[r²SCAN+rVV10] a single Ru adatom on Cu(100) with Pb in a quarter of its top layer (remark: the adatom is metastable, as it's lower once it enters or rearranges the surface; the added element's arrangement is assumed): energy change on swapping places with a surface atom = -1.714 eV